Compound & Symmetry & System & Method & Remark & Result \\
\hline
RhPt3Al4 & R3 & Zn substituting for Pt, 1 in 12 & DFT-r2SCAN & - & ΔE_sub 1.3 eV \\
CaScCuS3 (calcium scandium copper sulfide) & Cmcm & - & DFT-r2SCAN & - & a-axis length 3.741 Å; lattice constant b 12.47 Å; lattice parameter c 9.747 Å \\
ReSeTe & - & As-for-Se substitution (site 1 of 2) in a sheet, 1-in-12 replacement & SCAN+rVV10 & - & calculated maximum gap around the Fermi energy 0.938 eV; calculated energy separation between the highest filled and lowest empty states 0.000 eV \\
Ba5SrZrO8 (barium strontium zirconium oxide) & Immm & - & DFT-r2SCAN & doubtful: two programs disagree under PBEsol & ΔEf -3.1 eV per atom \\
ordered In0.125Ga0.75Al0.125N & F-43m & neutral interstitial In, 32-atom simulation cell, with respect to the elemental phases & DFT-PBEsol & - & formation enthalpy 9.3 eV \\
Ta4Mo & R-3m & (10-11) surface, 11.5 Å film & PET-OMat-S (machine-learned potential) & - & surface energy per unit area 2.8 J/m² \\
YScAg4 intermetallic & Cmmm & (100) surface plane, 7.6 Å thick & r2SCAN+rVV10 & - & surface energy per unit area 1.3 J/m² \\
MgZn3SSe3 & Cm & - & DSH & - & calculated maximum gap around the Fermi energy 3.454 eV; calculated energy separation between the highest filled and lowest empty states 3.454 eV \\
Au5Sn2Sb2 & C2/m & - & DFT-HSE06 & - & calculated bandgap energy 0.0 eV \\
Zn2GaNO2 & Cmc2_1 & Cd-for-Ga substitution, 1-in-6 replacement & PBEsol+SOC & - & net μ_spin per cell 0.997 Bohr magnetons; largest single-site spin moment (m_max) 0.220 Bohr magnetons; magnitude of the largest atomic orbital magnetic moment 0.006 Bohr magnetons \\
benitoite-type BaSi4O9 & - & Sb-for-Si substitution (6-fold site), 1-in-8 replacement & DFT-r2SCAN & - & a-axis length 6.663 Å; lattice parameter c 9.721 Å; mean distance between the dopant and its 6 nearest neighbours 2.101 Å; relative change in volume per atom 8.478 % \\
Ti4InC2P & P-6m2 & - & DFT-r2SCAN & - & electronic density of states near the Fermi level (within about 0.2 eV) 0.476 states/eV per atom \\